wurtzite BP by PBE -> formation energy from the elements -0.42 eV atom⁻¹; vs lab value: BP (phase not stated): formation enthalpy = -27.6 kcal/mol (298 K, crystalline, fluorine bomb calorimetry)
SnSiC2 in #44 by r2SCAN -> formation energy from the elements 0.77 eV atom⁻¹
Ta2WMo in #12 by PBEsol -> formation energy from the elements -0.08 eV atom⁻¹
rock-salt TaC in #225 by MACE-MPA-0 (machine-learned potential) -> formation energy from the elements -0.64 eV atom⁻¹; vs lab value: formation enthalpy = -34 kcal/mol (cubic face-centered)
Ti3NbLi4 in #229 by SevenNet-0 (machine-learned potential) -> formation energy from the elements 0.43 eV atom⁻¹
HfZr2GeO8 in #10 by PBE -> formation energy from the elements -2.92 eV atom⁻¹
GeSb2Te4 in R3m by rev-vdW-DF2 -> formation energy from the elements -0.11 eV atom⁻¹; vs lab value: GeSb2Te4 (layered tetradymite-like, R-3m): formation enthalpy = -79.14 kJ/mol (298 K, silver-saturated, extrapolated from 455-505 K, EMF of galvanic cells)
cinnabar (HgS) by SCAN (remark: doubtful: it includes the strain energy of another functional's geometry) -> formation energy from the elements -0.18 eV atom⁻¹; vs lab value: formation enthalpy = -13.9 kcal/mol (cinnabar (red))